DFT results

Within HSE06, MgYZnGe2 (P3m1) is found to have a formation energy of -0.46 eV/atom.
Within PET-MAD-S 1.6 (machine-learned potential), ZrPdIn2 (P4/mmm) is found to have a volume of 19.6 Å³/atom.
Mg3ZnO4 (P4/mmm, no. 123) was studied in PBEsol+D3, where its energy relative to the Pm-3m structure equals 2.27 meV/atom.
Within optB88-vdW, cubic BaF2 (Fm-3m) (-0.8% biaxial strain in the (110) plane) is found to have an energy relative to the unstrained cell of 0.948 meV/atom and a mean in-plane stress, positive in tension of -0.778 GPa.
BaCaSnBi (Pmmm, no. 47) was studied in r2SCAN, where its lattice constant a equals 4.741 Å, its lattice constant b equals 5.340 Å, its lattice constant c equals 5.370 Å, its density equals 6.169 g/cm³ and its mean distance to the nearest neighbour equals 3.571 Å.
Within r2SCAN, MgGaAlSeSTe2 (P1, no. 1) is found to have a lowest optical phonon at the zone centre (negative if imaginary) of 68.77 cm⁻¹, a mean electronic relative permittivity of 6.024 and a long-wavelength refractive index (mean over directions) of 2.454.
Within r2SCAN, LiNbO3-type MgTiO3 (R3c, no. 161) (+1% uniaxial deformation along [11-20]) is found to have an energy relative to the unstrained cell of 0.820 meV/atom and a uniaxial stress, positive in tension of 2.598 GPa.
Within r2SCAN+D3(BJ), BaGaSi (P-6m2, no. 187) (constrained to the BaCuSi lattice) is found to have a resistivity times mean free path, ρλ (in the basal plane) of 16.91 10⁻¹⁶ Ω m² and a resistivity times mean free path, ρλ (along c) of 53.77 10⁻¹⁶ Ω m².